DFT results

When the aqueous complexation of [Zn(H2O)6]²⁺ by C2H8N2 yielding [Zn(C2H8N2)(H2O)4]²⁺ + 2 H2O (ligand, in any protonation state: ethylenediamine) is calculated with ωB97M-V/SMD//B3LYP-D4 with no outer waters (remark: this method missed its lab check; the method's mean absolute error on like measurements is 8.1 log units), the log K for binding at 25 °C is 11.3 and the ΔG°_rxn(25 °C) is -64.6 kJ mol⁻¹.
We ran ωB97M-V/SMD//B3LYP-D4 with no outer waters on the aqueous equilibrium [Zn(H2O)6]²⁺ + P2O7⁴⁻ ⇌ [Zn(P2O7)(H2O)4]²⁻ + 2 H2O (ligand, in any protonation state: pyrophosphate) (remark: this method missed its lab check; the method's mean absolute error on like measurements is 8.1 log units) and found that its log K for binding at 25 °C is 27.2 and its ΔG°_rxn(25 °C) is -155.5 kJ mol⁻¹.
When the aqueous equilibrium [Zn(H2O)6]²⁺ + H2PO2⁻ ⇌ [Zn(H2PO2)(H2O)5]⁺ + H2O (ligand, in any protonation state: hypophosphite) is calculated with PBE0-D3(BJ)/SMD//B3LYP-D4 with 12 explicit outer waters (remark: the same calculation in ωB97M-V/SMD missed its lab check; the method's mean absolute error on like measurements is 2.2 log units), the log K for binding at 25 °C is 1.3.
We ran PBE0-D3(BJ)/SMD//B3LYP-D4 with 12 explicit outer waters on the displacement of one H2O from [Ga(CH3N5)(OH)(H2O)4]²⁺(aq) by CH2N5⁻(aq) to form [Ga(CH3N5)2(OH)2(H2O)2]⁺(aq) (ligand, in any protonation state: 5-aminotetrazolate) (remark: the same calculation in ωB97M-V/SMD missed its lab check; the method's mean absolute error on like measurements is 2.2 log units; a structure keeps a stray imaginary mode) and found that its log K for binding at 25 °C is 1.7.
When the formation of [Ni(C6H8N3O2)(H2O)3]⁺ from [Ni(H2O)6]²⁺ and C6H8N3O2⁻ with release of 3 H2O in aqueous solution (ligand, in any protonation state: L-histidinate) is calculated with ωB97M-V/SMD//B3LYP-D4 with no outer waters (remark: this method missed its lab check; the method's mean absolute error on like measurements is 8.1 log units), the log K for binding at 25 °C is 22.1 and the ΔG°_rxn(25 °C) is -126.1 kJ mol⁻¹.
When the aqueous complexation of [Cd(H2O)7]²⁺ by C6H5N3 yielding [Cd(C6H5N3)(H2O)5]²⁺ + 2 H2O (ligand, in any protonation state: benzotriazole) is calculated with ωB97M-V/SMD//B3LYP-D4 with 12 explicit outer waters (remark: this method missed its lab check; the method's mean absolute error on like measurements is 1.8 log units), the log K for binding at 25 °C is 2.2 and the ΔG°_rxn(25 °C) is -12.3 kJ mol⁻¹.
We ran r²SCAN-D4/SMD//B3LYP-D4 with 12 explicit outer waters on the displacement of one H2O from [Ni(H2O)6]²⁺(aq) by C2F3O2⁻(aq) to form [Ni(C2F3O2)(H2O)5]⁺(aq) (ligand, in any protonation state: trifluoroacetate) (remark: the same calculation in ωB97M-V/SMD missed its lab check; the method's mean absolute error on like measurements is 1.9 log units) and found that its log K for binding at 25 °C is 3.4.
We ran r²SCAN-D4/SMD//B3LYP-D4 with no outer waters on the aqueous equilibrium [MnCl(H2O)5]⁺ + Cl⁻ ⇌ [MnCl2(H2O)4] + H2O (remark: the same calculation in ωB97M-V/SMD missed its lab check; the method's mean absolute error on like measurements is 8.8 log units) and found that its log K for binding at 25 °C is 6.4.
When the aqueous equilibrium [Pb(H2O)6]²⁺ + H3SiO4⁻ ⇌ [Pb(H3SiO4)(H2O)3]⁺ + 3 H2O (ligand, in any protonation state: silicate) is calculated with r²SCAN-D4/SMD//B3LYP-D4 with no outer waters (remark: the same calculation in ωB97M-V/SMD missed its lab check; the method's mean absolute error on like measurements is 8.8 log units), the log K for binding at 25 °C is 12.4.
We ran ωB97M-V/C-PCM//B3LYP-D4 with no outer waters on the reaction of [Y(H2O)8]³⁺ with NH2OH in water to yield [Y(NH2OH)(H2O)7]³⁺ and H2O (ligand, in any protonation state: hydroxylamine) (remark: the same calculation in ωB97M-V/SMD missed its lab check) and found that its log K for binding at 25 °C is 0.9.
When the displacement of one H2O from [Zn(H2O)6]²⁺(aq) by C7H5O2⁻(aq) to form [Zn(C7H5O2)(H2O)5]⁺(aq) (ligand, in any protonation state: benzoate) is calculated with PBE0-D3(BJ)/SMD//B3LYP-D4 with no outer waters (remark: the same calculation in ωB97M-V/SMD missed its lab check; the method's mean absolute error on like measurements is 8.8 log units), the log K for binding at 25 °C is 6.6.
When the displacement of 2 H2O from aqueous [In(H2O)6]³⁺ by one C2H2O2S²⁻ ion to form [In(C2H2O2S)(H2O)4]⁺ (ligand, in any protonation state: thioglycolate) is calculated with PBE0-D3(BJ)/SMD//B3LYP-D4 with no outer waters (remark: the same calculation in ωB97M-V/SMD missed its lab check; the method's mean absolute error on like measurements is 8.8 log units), the log K for binding at 25 °C is 38.3.
When the aqueous equilibrium [Bi(H2O)8]³⁺ + C2H4O7P2⁴⁻ ⇌ [Bi(C2H5O7P2)(OH)(H2O)4]⁻ + 3 H2O (ligand, in any protonation state: 1-hydroxyethane-1,1-diphosphonate) is calculated with PBE0-D3(BJ)/SMD//B3LYP-D4 with 12 explicit outer waters (remark: the same calculation in ωB97M-V/SMD missed its lab check; the method's mean absolute error on like measurements is 2.2 log units), the log K for binding at 25 °C is 23.3.
When the aqueous-phase ligand exchange [Ni(H2O)6]²⁺ + C8H4O4²⁻ → [Ni(C8H4O4)(H2O)5] + H2O (ligand, in any protonation state: phthalate) is calculated with LC-ωPBE-D3(BJ)/SMD//B3LYP-D4 with no outer waters (remark: the same calculation in ωB97M-V/SMD missed its lab check; the method's mean absolute error on like measurements is 8.8 log units), the log K for binding at 25 °C is 12.2.
We ran ωB97M-V/SMD//B3LYP-D4 with 12 explicit outer waters on the reaction [Ga(H2O)6]³⁺ + C5HF6O2⁻ ⇌ [Ga(C5HF6O2)(H2O)4]²⁺ + 2 H2O in aqueous solution (ligand, in any protonation state: hexafluoroacetylacetonate) (remark: this method missed its lab check; the method's mean absolute error on like measurements is 1.8 log units) and found that its log K for binding at 25 °C is 0.8 and its ΔG°_rxn(25 °C) is -4.5 kJ mol⁻¹.
When the displacement of one H2O from [Ru(H2O)6]²⁺(aq) by C2H3O2⁻(aq) to form [Ru(C2H3O2)(H2O)5]⁺(aq) (ligand, in any protonation state: acetate) is calculated with LC-ωPBE-D3(BJ)/SMD//B3LYP-D4 with no outer waters (remark: the same calculation in ωB97M-V/SMD missed its lab check; the method's mean absolute error on like measurements is 8.8 log units), the log K for binding at 25 °C is 8.0.